First-principles data

[B2GP-PLYP-D3(BJ)//ωB97X-D3(BJ)] gas-phase dissociative electron attachment e⁻ + ZrCl3(dmae) → ZrCl3⁻ + dmae, dmae: 2-dimethylaminoethoxo (remark: not checked against measurements; a ground state's spin is unsure; spin-contaminated): thermochemical threshold energy at 0 K = 4.58 eV
[B2GP-PLYP-D3(BJ)//ωB97X-D3(BJ)] gas-phase dissociative ionization e⁻ + Ni(OH)(iPr-amd) → Ni(iPr-amd) + OH⁺ + 2 e⁻, iPr-amd: N,N'-diisopropylacetamidinato (remark: not checked against measurements): thermochemical threshold energy at 0 K = 16.34 eV
[r2SCAN-D4//ωB97X-D3(BJ)] gas-phase dissociative electron attachment e⁻ + Cr(CO)5(CNMe) → Cr(CO)5⁻ + CNMe, CNMe: methyl isocyanide (remark: not checked against measurements): thermochemical threshold energy at 0 K = -0.35 eV
[r2SCAN-D4//ωB97X-D3(BJ)] gas-phase ion-pair formation e⁻ + FeCp(SiH3)(CO) → Fe(SiH3)(CO)⁺ (rearranged) + Cp⁻ + e⁻ (remark: not checked against measurements; a ground state's spin is unsure): thermochemical threshold energy at 0 K = 9.47 eV
[B2GP-PLYP-D3(BJ)//ωB97X-D3(BJ)] gas-phase dissociative electron attachment e⁻ + SbCl2(NEt2) → SbCl(NEt2) + Cl⁻ (remark: not checked against measurements): thermochemical threshold energy at 0 K = -0.04 eV
[r2SCAN-D4//ωB97X-D3(BJ)] dissociative electron attachment to gas-phase Cr(C2H4)(CO)4 producing Cr(CO)4⁻ and C2H4 (remark: not checked against measurements): thermochemical threshold energy at 0 K = -0.51 eV
[CCSD(T)//ωB97X-D3(BJ)] gas-phase dissociative ionization e⁻ + InMe2(NC4H8) → InMe(NC4H8) + CH3⁺ + 2 e⁻, ligand: pyrrolidino (remark: not checked against measurements): thermochemical threshold energy at 0 K = 12.56 eV
[CCSD(T)//ωB97X-D3(BJ)] gas-phase ion-pair formation e⁻ + Hf(NMe2)(OEt) → Hf(OEt)⁺ + NMe2⁻ + e⁻ (remark: not checked against measurements; spin-contaminated): thermochemical threshold energy at 0 K = 9.52 eV
[B2GP-PLYP-D3(BJ)//ωB97X-D3(BJ)] gas-phase ion-pair formation e⁻ + YCl2(NHtBu) → YCl2⁻ + NHtBu⁺ (rearranged) + e⁻ (remark: not checked against measurements): thermochemical threshold energy at 0 K = 7.50 eV
[B2GP-PLYP-D3(BJ)//ωB97X-D3(BJ)] the gas-phase dissociative ionization e⁻ + MnCp(CO)2(CNMe) → Mn(CO)2(CNMe)⁺ + Cp + 2 e⁻, CNMe: methyl isocyanide (remark: this method's mean absolute error is over its lab check's limit; the double hybrid and the other functionals disagree): thermochemical threshold energy at 0 K = 11.67 eV
[ωB97M-V//ωB97X-D3(BJ)] the gas-phase ion-pair formation e⁻ + V(NtBu)F3 → V(NtBu)F2⁺ + F⁻ + e⁻ (remark: not checked against measurements): thermochemical threshold energy at 0 K = 10.34 eV
[ωB97M-V//ωB97X-D3(BJ)] the gas-phase ion-pair formation e⁻ + Cr(CO)5(CNMe) → Cr(CO)4(CNMe)⁻ + CO⁺ + e⁻, CNMe: methyl isocyanide (remark: not checked against measurements): thermochemical threshold energy at 0 K = 14.49 eV
[B2GP-PLYP-D3(BJ)//ωB97X-D3(BJ)] gas-phase ion-pair formation e⁻ + Rh(iPr-amd)(C2H4) → Rh(C2H4)⁺ + iPr-amd⁻ + e⁻, iPr-amd: N,N'-diisopropylacetamidinato (remark: not checked against measurements): thermochemical threshold energy at 0 K = 8.66 eV
[PBE0-D3(BJ)//ωB97X-D3(BJ)] gas-phase dissociative ionization e⁻ + CoCp(PMe3) → CoCp + PMe3⁺ + 2 e⁻ (remark: not checked against measurements): thermochemical threshold energy at 0 K = 9.60 eV
[CCSD(T)//ωB97X-D3(BJ)] gas-phase dissociative ionization e⁻ + CuCl(PMe3) → Cu(PMe3) + Cl⁺ + 2 e⁻ (remark: not checked against measurements): thermochemical threshold energy at 0 K = 18.15 eV
[CCSD(T)//ωB97X-D3(BJ)] gas-phase ion-pair formation e⁻ + SbH2(NMe2) → SbH2⁻ + NMe2⁺ (rearranged) + e⁻ (remark: not checked against measurements): thermochemical threshold energy at 0 K = 6.48 eV
[ωB97M-V//ωB97X-D3(BJ)] gas-phase dissociative ionization e⁻ + TiCp(NMe2) → TiCp + NMe2⁺ (rearranged) + 2 e⁻ (remark: not checked against measurements; a ground state's spin is unsure): thermochemical threshold energy at 0 K = 9.43 eV
[CCSD(T)//ωB97X-D3(BJ)] gas-phase dissociative ionization e⁻ + GaMe2(NMe3) → GaMe(NMe3)⁺ + CH3 + 2 e⁻ (remark: not checked against measurements): thermochemical threshold energy at 0 K = 8.11 eV
[r2SCAN-D4//ωB97X-D3(BJ)] the gas-phase dissociative ionization e⁻ + LaCl2(OSiMe3) → LaCl(OSiMe3) + Cl⁺ + 2 e⁻ (remark: not checked against measurements): thermochemical threshold energy at 0 K = 18.26 eV
[PBE0-D3(BJ)//ωB97X-D3(BJ)] gas-phase ion-pair formation e⁻ + Co(EtCp)F → CoF⁻ + EtCp⁺ + e⁻ (remark: not checked against measurements; a ground state's spin is unsure): thermochemical threshold energy at 0 K = 9.84 eV
[r2SCAN-D4//ωB97X-D3(BJ)] gas-phase dissociative ionization e⁻ + P(NH2)(NHtBu)2 → P(NHtBu)2⁺ + NH2 + 2 e⁻ (remark: not checked against measurements): thermochemical threshold energy at 0 K = 8.37 eV
[PBE0-D3(BJ)//ωB97X-D3(BJ)] gas-phase dissociative electron attachment e⁻ + Mg(SiMe3)Cl → Mg(SiMe3)⁻ + Cl (remark: not checked against measurements): thermochemical threshold energy at 0 K = 3.89 eV
[CCSD(T)//ωB97X-D3(BJ)] gas-phase dissociative ionization e⁻ + InMe2(SiMe3) → InMe(SiMe3)⁺ + CH3 + 2 e⁻ (remark: not checked against measurements): thermochemical threshold energy at 0 K = 8.07 eV
[r2SCAN-D4//ωB97X-D3(BJ)] gas-phase ion-pair formation e⁻ + SbCl2(OtBu) → SbCl2⁻ + OtBu⁺ (rearranged) + e⁻ (remark: not checked against measurements; a ground state's spin is unsure): thermochemical threshold energy at 0 K = 7.14 eV
[r2SCAN-D4//ωB97X-D3(BJ)] the gas-phase dissociative electron attachment e⁻ + TiCl4(thf) → TiCl3(thf) + Cl⁻, thf: tetrahydrofuran (remark: not checked against measurements): thermochemical threshold energy at 0 K = -0.07 eV
[ωB97M-V//ωB97X-D3(BJ)] gas-phase ion-pair formation e⁻ + Sb(NEtMe)2(OH) → Sb(NEtMe)(OH)⁻ + NEtMe⁺ (rearranged) + e⁻ (remark: not checked against measurements): thermochemical threshold energy at 0 K = 6.46 eV
[PBE0-D3(BJ)//ωB97X-D3(BJ)] gas-phase dissociative ionization e⁻ + MgH(NEt2) → MgH⁺ + NEt2 + 2 e⁻ (remark: not checked against measurements): thermochemical threshold energy at 0 K = 9.92 eV
[CCSD(T)//ωB97X-D3(BJ)] gas-phase dissociative electron attachment e⁻ + ZrCl2(NEtMe) → ZrCl2 + NEtMe⁻ (remark: not checked against measurements): thermochemical threshold energy at 0 K = 3.63 eV
[r2SCAN-D4//ωB97X-D3(BJ)] gas-phase dissociative electron attachment e⁻ + CrO2(OH)(OtBu) → CrO(OH)(OtBu) + O⁻ (remark: not checked against measurements; the double hybrid and the other functionals disagree): thermochemical threshold energy at 0 K = 3.74 eV
[B2GP-PLYP-D3(BJ)//ωB97X-D3(BJ)] gas-phase dissociative electron attachment e⁻ + LaCp2Br → LaCp2 + Br⁻ (remark: not checked against measurements): thermochemical threshold energy at 0 K = 1.63 eV
[ωB97M-V//ωB97X-D3(BJ)] the gas-phase ion-pair formation e⁻ + CoFCl(tmeda) → CoFCl⁻ + tmeda⁺ + e⁻, tmeda: tetramethylethylenediamine (remark: not checked against measurements): thermochemical threshold energy at 0 K = 7.20 eV
[B2GP-PLYP-D3(BJ)//ωB97X-D3(BJ)] gas-phase dissociative electron attachment e⁻ + TaCl3(OiPr)2 → TaCl2(OiPr)2 + Cl⁻ (remark: not checked against measurements): thermochemical threshold energy at 0 K = 0.82 eV